Computed values

We ran r²SCAN on C_O-C_O in β-Ga2O3 (charge -1, at a 3-fold site of O, Ci but nearly C2h symmetry, local vibrational mode: the only one, mainly a stretch of C-C) and found that its KE(C)/KE(mode) for one of the defect's two C atoms is 0.50 and its fraction of the mode's kinetic energy on the other of the two defect C atoms is 0.50.

We ran transition-state theory with Eckart tunneling on ωB97M-V//ωB97X-D3(BJ) (ωB97X-V for some structures) on the gas-phase ligand-exchange reaction MoCl4 + SiH2Cl2 → MoHCl3 + SiHCl3 (remark: not checked against measurements) and found that its log₁₀ of the rate coefficient in cm³ molecule⁻¹ s⁻¹ at 100 °C in the high-pressure limit is -27.3, its log₁₀ of the rate coefficient in cm³ molecule⁻¹ s⁻¹ at 200 °C in the high-pressure limit is -24.7, its log₁₀ of the rate coefficient in cm³ molecule⁻¹ s⁻¹ at 300 °C in the high-pressure limit is -22.9 and its log₁₀ of the rate coefficient in cm³ molecule⁻¹ s⁻¹ at 400 °C in the high-pressure limit is -21.6.

When the surface reaction SiIN(C(CH3)(NCH3))(CH3)(ads) → Me-amd(ads) + SiI(ads) on RuSi(110) (CsCl structure type, Ru/Si termination) (Me-amd: N,N'-dimethylacetamidinate) is calculated with harmonic transition-state theory on r2SCAN+rVV10//rev-vdW-DF2 (remark: the same calculation in rev-vdW-DF2 missed its lab check on barriers; the saddle has no imaginary mode on a rigid slab), the log10(k_f/s⁻¹) at 200 °C is 7.5, the log10(k_f/s⁻¹) at 300 °C is 8.3, the log10(k_f/s⁻¹) at 400 °C is 8.9 and the log10 of the reverse rate constant in s⁻¹ at 300 °C, per site at unit coverages is 10.1.

We ran RPBE on r2SCAN geometries on platinum diffusion by exchange with a vacancy in hexagonal Ti5Si3 (P6_3/mcm) (substituting for Ti, as a complex with a vacant Ti site) (remark: the same calculation in r2SCAN missed its lab check; a lower electronic state may exist) and found that its extrinsic diffusion activation energy (fixed vacancy concentration) is 2.18 eV.